Q: What does r2SCAN give for monoclinic YLuSi₂O₇ (C2)?
A: The mean distance from the Lu site to its 6 nearest neighbours is 2.229 Å.